First-principles data

compound & symmetry & system & method & remark & result \\
\hline
Mo8W2Nb & C2/m & biaxial ε∥ = +2.4%, (001) plane & LDA & - & DOS within ~0.4 eV of EF 0.603 states/eV per atom \\
AgH2OCl & Pmma & biaxial ε∥ = -1%, (001) plane & LDA & - & average electron effective mass 0.35 m₀ \\
PtRuTa2 & Cmmm & - & OFR2 & doubtful: it includes the strain energy of another functional's geometry & formation energy from the elements -0.5 eV/atom \\
In3AuPt2Gd3 & P-62m & fixed La3Pt2AuIn3 cell & PBEsol+U & - & net magnetization 2.4 μB per atom \\